Computed values

1. LaSc₆Y in P6̄m2, Zr atom occupying a Sc lattice site (ZrSc) (site 2 of 2), 5.56% Zr: r²SCAN+rVV10 density of states within about 0.4 eV of the Fermi level 1.552 states/eV per atom
2. GeScZr in P4/nmm, (001)-oriented surface, 15.0 Å film: r²SCAN+rVV10 density of states within about 0.2 eV of the Fermi level 0.590 states/eV per atom